We ran PBEsol ΔSCF on r2SCAN+rVV10 geometries on a surface Pt atom (bonded to 9 Pt, and to Mo of the adsorbate; 0.1 Å above the adsorbate-free surface's top heavy atom) beside intact adsorbed MoO2Cl2 on adsorbate-free Pt (111) facet (at a coverage of 0.94/nm²) (remark: its lab check passed, but had no case like this; partly dissociated, with a bond stretched by over 18%) and found that its core-level Pt 4f7/2 binding energy (from the Fermi level, calibrated to one measured line) is 71.41 eV and its core-level Pt 4f7/2 binding-energy shift (relative to the substrate's own line) is 0.35 eV.